| Crystal | Symmetry | Case | Theory | Result |
|---|---|---|---|---|
| Pt3P2 | P-4m2 | with the lattice vectors of Rh3P2 | GGA-PBEsol | ρ0λ along c 15.65 10⁻¹⁶ Ω m² |
| TiAgAl3 | P3m1 | on the lattice of TiCuAl3 | GGA-PBEsol | ρ0λ along c 7.518 10⁻¹⁶ Ω m² |
| NbRuSi | P4/nmm | with the lattice vectors of NbCoSi | GGA-PBEsol | ρ0λ along c 18.17 10⁻¹⁶ Ω m² |
| Y3Au2Ga | P4/mmm | - | r²SCAN | ρ0λ along c 18.30 10⁻¹⁶ Ω m² |
| La2NiZnC | P4/mmm | - | r²SCAN | ρ0λ along c 8.252 10⁻¹⁶ Ω m² |
| Ga2NAs | P3m1 | (0001) biaxial strain, ε = -0.5% | GGA-PBEsol | ρ0λ along c 74.99 10⁻¹⁶ Ω m²; strain energy 0.528 meV per atom; average in-plane stress (σxx + σyy)/2 (tensile > 0) -1.002 GPa |
| Y2ZnAl3 | P3m1 | on the lattice of Y2ZnGa3 | r²SCAN | ρ0λ along c 13.99 10⁻¹⁶ Ω m² |
| ZrRh2 | P63/mmc | with the lattice vectors of NbRh2 | GGA-PBEsol | ρ0λ along c 9.845 10⁻¹⁶ Ω m² |